Simulation summary

* an intermediate of the gas-phase insertion MoOCl3 + SiF2 → MoO(SiClF2)Cl2, doublet, with both the old and the new bonds: ωB97X-D3(BJ) entropy with respect to the infinitely separated reactants (298 K, 1 bar) -174.5 J/(mol K), total Hirshfeld charge of the reactant 1 fragment -0.07 e, integrated spin density on the atoms of reactant 1 0.97
* the reactant complex of the gas-phase protolysis VCl4 + CH3OH → V(CH3O)Cl3 + HCl, doublet: ωB97X-D3(BJ) entropy with respect to the infinitely separated reactants (298 K, 1 bar) -144.0 J/(mol K), total Hirshfeld charge of the reactant 1 fragment -0.21 e, integrated spin density on the atoms of reactant 1 0.99
* the reactant complex of the gas-phase addition WO2Cl2 + SiCl(CH3)3 → WO(Si(CH3)3(O))Cl3, singlet: ωB97X-D3(BJ) entropy with respect to the infinitely separated reactants (298 K, 1 bar) -157.7 J/(mol K), total Hirshfeld charge of the reactant 1 fragment -0.11 e
* reactant complex of the gas-phase abstraction Ru(MeCp)2 + O → Ru(cyclo[C(CH2)CHCHCHCH])(MeCp) + OH, on the triplet surface: ωB97X-D3(BJ) entropy with respect to the infinitely separated reactants (298 K, 1 bar) -111.7 J/(mol K), additional inter-reactant Ru–O bond distance 2.49 Å, Mayer bond order of the extra ruthenium–oxygen bond connecting the two reactant fragments 0.41, total Hirshfeld charge of the reactant 1 fragment 0.25 e, integrated spin density on the atoms of reactant 1 0.56